DFT results

Na₂KH₂F in Amm2 was studied in r²SCAN, where its V/N equals 16 Å^3/atom. AuTi₂C in R3̄m was studied in GGA-PBEsol, where its V/N equals 14 Å^3/atom. LiNa₂SbSe₄ in I4̄ was studied in GGA-PBEsol (remark: doubtful: it relaxed to a cell whose proportions differ from the given one's by over 8%), where its electron effective mass m* equals 0.74 mₑ. InAl2N3 in P-3m1 (+0.8% uniaxial strain along [11-20]) was studied in r²SCAN, where its lattice constant a equals 3.001 Å, its lattice parameter c equals 7.449 Å, its ρ equals 5.993 g cm⁻³, its average nearest-neighbor distance ⟨dNN⟩ equals 2.087 Å, its min. In–1NN distance equals 2.264 Å and its distance from In to its farthest first-shell neighbor equals 2.273 Å.